Calculated properties

| Compound | Symmetry | Case | Method | Remark | Defect level E(+1/0) − E_v, (001) biaxial strain of -2% [eV] |
|---|---|---|---|---|---|
| beta-Si3N4 | P63/m | Si on N's site next to Ti on Si's site, in its lowest form at each charge | HSE06 | the supercell may bias an open shell's anisotropy; a charge isn't stable at this strain; not checked against measurements | 1.963 |